PBE0 run on ordered Sn₀.₂₅Si₀.₇₅ (space group Fmm2, no. 42) (remark: doubtful: the step to a band edge, which was taken from another method's bands, may not hold here) finished: calculated Eg (direct) = 1.486 eV
optB88-vdW run on MoRu₂Al intermetallic (space group Fm3̄m, no. 225) finished: electronic density of states near the Fermi level (within about 0.2 eV) = 0.980 states/eV per atom, average Fermi velocity = 2.370 10⁵ m/s, GH = 74.67 GPa, Young's modulus E in the Hill approximation = 203.3 GPa, C11 = 307.0 GPa, C12 = 212.7 GPa
r2SCAN run on Al₂NP (space group P3m1, no. 156) finished: C44 = 58.00 GPa
MACE-MPA-0 (machine-learned potential) run on Ge2STe (space group R3m), +1% biaxial strain in the (10-10) plane finished: strain energy Es = 0.566 meV per atom, mean in-plane stress (negative in compression) = 0.382 GPa